Calculated properties

When O substituting for N (site 6 of 6) in Ga5AlN6 (space group P3m1) (16.7% O) is calculated with PBEsol, the lattice parameter a is 3.184 Å, the c is 15.76 Å, the avg. dopant–NN distance (4 neighbors) is 2.034 Å and the relative change in mean atomic volume is 2.850 %.

When P_Ge in Si2CGe (space group #156) (1 in 9) is calculated with r2SCAN, the lattice parameter a is 3.449 Å, the c is 5.863 Å, the avg. dopant–NN distance (4 neighbors) is 2.243 Å and the relative change in mean atomic volume is -0.663 %.

We ran PBE+D3(BJ) on P_Se in 1T-PtSe2 (space group #164) (1 in 18) and found that its lattice parameter a is 3.763 Å, its c is 4.794 Å, its avg. dopant–NN distance (3 neighbors) is 2.417 Å and its relative change in mean atomic volume is -1.151 %.

We ran PBE+D3(BJ) on Sb_Se (next to 2 Hf and 1 Zr) in Hf2ZrSe4Te2 (space group #12) (12.5% Sb) and found that its lattice parameter a is 14.28 Å, its lattice constant b is 3.759 Å, its c is 9.019 Å, its avg. dopant–NN distance (3 neighbors) is 2.884 Å and its relative change in mean atomic volume is -0.640 %.

When N_O (site 1 of 6) in Pb3ZrTi2O9 (space group #25) (11.1% N) is calculated with PBE, the lattice parameter a is 4.014 Å, the lattice constant b is 11.84 Å, the c is 4.513 Å, the avg. dopant–NN distance (2 neighbors) is 2.091 Å and the relative change in mean atomic volume is -0.384 %.

When Cd_Cu in ordered CuGa0.5Al0.5O2 (space group #164) (under -3% of biaxial strain in the (0001) plane, 1 in 8) is calculated with PBEsol, the lattice parameter a is 2.824 Å, the c is 11.73 Å, the avg. dopant–NN distance (2 neighbors) is 2.101 Å and the relative change in mean atomic volume is 1.995 %.

We ran PBEsol on Co substituting for Fe (next to 6 Al, 6 Cu and 2 Fe) in Fe3Cu3Al2 (space group R-3m) (16.7% Co) and found that its lattice parameter a is 4.067 Å, its c is 19.68 Å, its avg. dopant–NN distance (14 neighbors) is 2.636 Å and its relative change in mean atomic volume is -0.641 %.

When Cd_Mn in MnS (space group #225) (1 in 16) is calculated with PBEsol (remark: not the ground state), the lattice parameter a is 4.999 Å, the avg. dopant–NN distance (6 neighbors) is 2.595 Å and the relative change in mean atomic volume is 3.063 %.

When Ga substituting for Al (11-fold site) in Pt2Al3 (space group P-3m1) (1 in 18) is calculated with r2SCAN, the lattice parameter a is 4.206 Å, the c is 5.199 Å, the avg. dopant–NN distance (11 neighbors) is 2.811 Å and the relative change in mean atomic volume is 0.119 %.

When ordered Si0.75Sn0.25 (space group #115) (under +1.6% of biaxial strain in the (001) plane) is calculated with PBE, the lattice parameter a is 4.128 Å and the c is 5.717 Å.

We ran PBEsol on MnSe (space group #164) and found that its lattice parameter a is 3.681 Å and its c is 6.046 Å.

We ran PBEsol on La substituting for Ba in BaSrNiWO6 (space group F-43m) (1 in 4) and found that its lattice parameter a is 7.926 Å, its avg. dopant–NN distance (12 neighbors) is 2.731 Å and its relative change in mean atomic volume is -0.174 %.

When As_Sn (next to 2 Ge, 1 Si and 1 Sn) in ordered Sn0.25Ge0.375Si0.375 (space group #8) (25% As) is calculated with PBEsol, the lattice parameter a is 13.33 Å, the lattice constant b is 4.049 Å, the c is 7.143 Å, the avg. dopant–NN distance (4 neighbors) is 2.573 Å and the relative change in mean atomic volume is -1.967 %.

When a 2D form of Fe2AsCl is calculated with PBEsol, the lattice parameter a is 3.394 Å and the thickness between the outermost atoms is 3.416 Å.

As measured, Sc2O3 (C2/m) has a density of 4.163 g/cm³ (monoclinic). We ran PBEsol on monoclinic Sc2O3 and found that its lattice parameter a is 13.15 Å, its lattice constant b is 3.179 Å, its c is 7.961 Å, its ρ_calc is 4.199 g/cm3, its mean NN distance is 2.063 Å and its angle between the a and c axes of the conventional cell is 100.6 degrees.

We ran PBE on CGeSi6 (space group #156) and found that its lattice parameter a is 3.697 Å, its c is 12.35 Å, its ρ_calc is 2.876 g/cm3, its mean NN distance is 2.210 Å and its shortest interatomic distance d_min is 1.938 Å.

We ran PBE on Ga4N3P (space group P3m1) and found that its lattice parameter a is 3.371 Å and its c is 11.21 Å.

When ordered Mg0.4Cd0.2Zn0.4O (space group #160) is calculated with r2SCAN, the lattice parameter a is 3.277 Å and the c is 40.81 Å.

We ran PBEsol on Cr2NCl (space group #156) (remark: doubtful) and found that its lattice parameter a is 3.134 Å, its c is 5.742 Å, its ρ_calc is 5.215 g/cm3, its mean NN distance is 1.951 Å and its shortest interatomic distance d_min is 1.810 Å.

When O_Br in Na2BrF (space group #123) (1 in 8) is calculated with PBE, the lattice parameter a is 3.871 Å, the c is 5.416 Å, the avg. dopant–NN distance (6 neighbors) is 2.484 Å and the relative change in mean atomic volume is -4.506 %.

We ran PBE on Si2CO6 (space group #5) and found that its lattice parameter a is 7.672 Å, its lattice constant b is 4.881 Å and its c is 5.142 Å.

We ran PBEsol on ordered Zr0.5Ti0.5Si0.5Ge0.5 (space group #6) and found that its lattice parameter a is 5.199 Å, its lattice constant b is 3.724 Å, its c is 13.61 Å and its angle between the a and c axes of the conventional cell is 90.14 degrees.

We ran PBEsol on MnSnO4 (space group P2/m) and found that its lattice parameter a is 4.577 Å, its lattice constant b is 3.051 Å and its c is 4.588 Å.

We ran PBE on Se_N in delta-TiN (1 in 16) and found that its lattice parameter a is 4.323 Å, its avg. dopant–NN distance (6 neighbors) is 2.391 Å and its relative change in mean atomic volume is 5.332 %.